DFT results

Crystal & Space group & Case & Theory & Result \\
\hline
(Se2S2)(SO3F)2 & P-1, No. 2 & - & an optimally tuned hybrid (PBE-based, with a spin-orbit correction) & min. direct gap minus Eg (optimally tuned hybrid DFT) 0.07 eV \\
Mg6B14O25NI & F23, No. 196 & spin-unpolarized & r²SCAN+U & mass density 3.14 g/cm3 \\
PaU3MoRe & P3m1, No. 156 & - & r²SCAN+rVV10 & E_form 0.02 eV/atom \\
Na2SeO3 & P21/c & - & the Bethe-Salpeter equation (on r²SCAN's bands) & Eb^BSE (lowest singlet exciton) 1.472 eV; energy of the lowest singlet exciton relative to the lowest triplet 882.0 meV; oscillator strength of the first bright exciton along its strongest polarization direction 3.8 per nm³; total oscillator strength of the lowest bright exciton 1.26 per nm³; splitting between the lowest singlet and the first non-dark singlet 0.000 meV; first bright exciton energy above S1 0.000 meV \\